{"compound": "Si", "system": "Sn at a substitutional site complexed with F in an interstitial position, charge state -1", "method": "r2SCAN", "remark": "such values missed their lab check; one k-point can split like atoms by about 0.3 eV; the frozen core may make Si's shifts 10 to 20% too large", "initial-state chemical shift of the silicon 2p binding energy for one atom 0.4 Å from the centre of the defect, referenced to the perfect lattice [eV]": -0.09, "ΔE_B(Si 2p) relative to the perfect crystal (initial state, mean of 3 atoms 2.5 Å from the defect centre) [eV]": -0.55, "ΔE_B(Si 2p) relative to the perfect crystal (initial state, mean of 3 atoms 3.9 Å from the defect centre) [eV]": -0.34, "ΔE_B(Si 2p) relative to the perfect crystal (initial state, mean of 3 atoms 4.0 Å from the defect centre) [eV]": -0.41, "ΔE_B(Si 2p) relative to the perfect crystal (initial state, mean of 3 atoms 4.5 Å from the defect centre) [eV]": -0.32, "initial-state chemical shift of the silicon 2p binding energy for one atom 4.6 Å from the centre of the defect, referenced to the perfect lattice [eV]": -0.25}